formula  space group  case  method  remark  κL along b at 300 K (BTE, MLIP) [W/m·K]  c-axis lattice thermal conductivity at 300 K from the Boltzmann transport equation with a machine-learned potential [W/m·K]
As2OsPt2Sb2Te2  #29  temperature: 300  Boltzmann equation in PET-MAD, on a structure that the potential relaxed and DFT didn't  without scattering by electrons  8.51  11.76